First-principles data

We ran r2SCAN+rVV10 on one HF molecule on suspended monolayer h-BN containing a four-atom pore of one N and its three neighbours, edged by 6 atoms each terminated with one H (at the transition state for permeation) and found that its pore widening, taken as the average in-plane shift of the nearest atoms away from the guest is 0.02 Å, its maximum displacement magnitude u_max among sheet atoms is 0.93 Å, its deformation energy E_def of the sheet is 0.55 eV and its M_tot (spin) is 0.00 μ_B.